{"compound": "Cr3Fe3GaBi", "space_group": "Pm", "system": "-1.5% uniaxial strain along [100]", "method": "PET-OMat-S (machine-learned potential)", "cell volume per atom [Å3/atom]": 14.0}
{"compound": "Nb₂AlC MAX phase", "space_group": "No. 194", "method": "r2SCAN meta-GGA", "cell volume per atom [Å3/atom]": 14.5}
{"compound": "ordered K₀.₅Na₀.₅Cl", "space_group": "No. 164", "system": "+0.75% equibiaxial strain in (0001)", "method": "DFT (PBE)", "cell volume per atom [Å3/atom]": 27.8}
{"compound": "spinel CdAl2O4", "space_group": "Fd-3m", "method": "DFT (PBE)", "cell volume per atom [Å3/atom]": 10.9}